1. thermal ALD of Ir on Ir(111) from Ir(Me-amd)(CO)2, then AlH3(N(CH3)3), doses: 10 Pa for 2 s then 100 Pa for 10 s, with 5 s purges, Me-amd: N,N'-dimethylacetamidinate: a mean-field microkinetic model on RPBE//rev-vdW-DF2 (worse than guessing on published processes) (remark: this model missed its lab check; the model has no sink for the precursor's carbon, so any that stays limits growth; the cycles deposit an excess of the co-reactant's metal, with solid IrAl favoured; the co-reactant alone keeps depositing its own metal) net growth per cycle (GPC) of Ir at 400 °C 0.024 atoms/nm²